Crystal  Symmetry  System  Functional  Remark  Result
single W atom adsorbed on monolayer 1T-HfS$_{2}$  -  unreacted with the surface  PBEsol  the same calculation in r2SCAN+rVV10 missed its lab check  atomic binding energy to the surface, referenced to the atom in vacuum (positive if bound) 5.68 eV
a-C:H (36% H) containing one added Na atom  -  charge 0, mean over cells  r2SCAN  not checked against measurements; the glass is a bond-switching model; charge or spin leaves the guest in some cells  effective migration barrier over 10 Å, measured from the lowest site 1.12 eV
gas-phase electron-impact dissociative ionization e + BF(NH$_{2}$) → BF⁺ + NH$_{2}$ + 2e  -  -  ωB97M-V//ωB97X-D3(BJ)  not checked against measurements  0 K thermochemical threshold energy 14.35 eV
isolated system of one neutral carbon atom and one neutral platinum atom  -  lowest electronic state found, spin-unrestricted  scalar-relativistic r2SCAN  -  net number of unpaired electrons at 0.5 Å 2; net number of unpaired electrons at 0.6 Å 2; net number of unpaired electrons at 0.7 Å 0.00; net number of unpaired electrons at 0.8 Å 0.00; net number of unpaired electrons at 0.9 Å 0.00; net number of unpaired electrons at 1 Å 0.00
wurtzite ZnO with Li on 8.33% of the cation sites and In on 8.33% of the cation sites  -  stress-free, one quasi-random Zn40Li4In4O48 cell, single domain  HSE06  the same calculation in r2SCAN+rVV10 missed its lab check  piezoelectric strain constant d$_{33}$ 13.1 pm/V; piezoelectric strain constant d$_{31}$ -5.9 pm/V; piezoelectric strain constant d$_{15}$ -10.5 pm/V; effective piezoelectric coefficient d33,f of a clamped film along c 6.77 pm/V
gaseous SiCl2(NH2)  -  name: amidodichlorosilicon  ωB97M-V//ωB97X-D3(BJ)  -  Si 3p character of the orbital vacated on vertical ionization 30 %; Si 3s character of the orbital vacated on vertical ionization 26 %; Cl 3p character of the orbital vacated on vertical ionization 23 %; N 2p character of the orbital vacated on vertical ionization 16 %; residual weight of the vertically ionized orbital after projecting out the occupied free-atom shells 6 %; root-mean-square (RMS) radius of the orbital from which the electron is removed in vertical ionization 1.8 Å
gaseous IrS3  -  name: iridium trisulfide  r2SCAN-D4//ωB97X-D3(BJ)  not checked against measurements; the double hybrid and the other functionals disagree  VIE 8.70 eV
RuBr$_{3}$⁻ + Br dissociation channel of isolated RuBr$_{4}$⁻  -  -  ωB97M-V//ωB97X-D3(BJ)  not checked against measurements; a ground state's spin is unsure  E$_{diss}$ at 0 K 1.99 eV
SrHfO$_{3}$ perovskite (2 Ga_Hf + 1 O vacancy per 8 f.u.)  -  lowest arrangement found, stress-free, space group Amm2  HSE06 on r2SCAN+rVV10 geometries  not checked against measurements  computed bandgap 4.6 eV
low-cristobalite SiO$_{2}$(101) carrying 4.9 single (Q³) SiOH groups per 100 Å²  -  reaction O-AlCl2* + OH → O-AlCl(OH)* + Cl (ligand's substitution by a radical; following O-H* + AlCl3 → O-AlCl2* + HCl; the grafted Al is bonded to one O and one OH of the surface), 1.63 nm² cell  rev-vdW-DF2//r2SCAN+rVV10  not checked against measurements; an electron probably moves on adsorption; the surface has already gained unpaired spins  energy barrier relative to the adsorbed reactants 0.26 eV; effective barrier with desorption included (largest climb from any state to a later one along the reaction path) 0.66 eV
a-HfO$_{2}$/a-SiO$_{2}$ stack  -  regular Hf atom (as a self-trapping site) (charge -1; spin moment 1 μB; 2.0 Å into the amorphous HfO2 from the interface; nearest its centre are Hf at 0.0 Å, O at 2.1 Å and O at 2.1 Å) in a stack  PBEsol on HSE06 geometries  atoms' shifts narrowly missed their lab check; one small model of the interface; includes a wider rearrangement of the stack  initial-state contribution to the defect-induced Hf 4f binding-energy shift of an atom 0.0 Å from the defect's center -0.39 eV; initial-state O 1s BE shift due to the defect for the atom with the 3rd highest of 3 distinct values 2.1 Å from its center -0.41 eV; initial-state O 1s core-electron binding energy shift (ΔCEBE) induced by the defect on one atom lying 2.1 Å from its centre, the 2nd of 3 classes at that radius from highest to lowest value -0.32 eV; defect-induced O 1s BE shift without final-state effects (one atom 2.1 Å from the defect center, maximum signed value of the 3 site types there) -0.08 eV; defect-induced ΔE$_{B}$(O 1s) (initial state, one atom 2.2 Å from the defect center, lower of 2 distinct values there) -0.22 eV; defect-induced ΔE$_{B}$(O 1s) (initial state, one atom 2.2 Å from the defect center, higher of 2 distinct values there) 0.59 eV
cubic copper  Fm$\bar{3}$m  complex of two titanium atoms replacing two copper atoms, 108-site supercell, 3.56 Å apart, on lattice sites 3.57 Å apart, sharing 4 host neighbours  RPBE on rescaled r2SCAN geometries  the same calculation in r2SCAN missed its lab check on indium's pairs in Cu and Ag; the interaction reaches far, so further shells and periodic images may matter  binding energy (positive for attraction) 0.090 eV
ferroelectric LiTaO3  R3c  Y on Li's site  r2SCAN  -  nearest-neighbour Y–O distance, charge state +2 2.16 Å; off-center distance of the Y dopant, charge state +2 0.34 Å
cubic germanium  Fd$\bar{3}$m  intrinsic stacking fault (ISF) on (111), under 2% tensile biaxial strain in the plane, repeated every 46 Å  TASK on r2SCAN geometries  not checked against measurements; a shift away from the gap comes only from the repetition  computed band gap reduction 0.125 eV; valence band maximum relative to that of the perfect crystal -0.007 eV; conduction band minimum relative to that of the pristine bulk -0.132 eV
transition state of the gas-phase ligand exchange WF6 + Al(N(CH3)2)3 → W(N(CH3)2)F5 + Al(N(CH3)2)2F  -  singlet path, step 1 of 2  ωB97X-D3(BJ)  -  tungsten–fluorine distance for the bond that the reaction cleaves 1.89 Å; Mayer bond order (MBO) of the W–F bond cleaved during the reaction 0.85; aluminum–nitrogen distance for the bond that the reaction cleaves 1.81 Å; Mayer bond order (MBO) of the Al–N bond cleaved during the reaction 0.95; separation of the tungsten and nitrogen atoms between which the reaction forms a bond 3.29 Å; W-N Mayer bond order (bond formed by the reaction) 0.13
two H on one O site, (2H)_O, in amorphous InGaZnO$_{4}$ with a low density of 5.24 g/cm³  -  mean over sites, Fermi level at the conduction band minimum, against ½O2 and ½H2  HSE06 (relaxed in HSE06)  a learned potential made the glass; not checked against measurements  formation energy of the defect in the +2 charge state 3.17 eV; formation energy of the defect in the 0 charge state 3.79 eV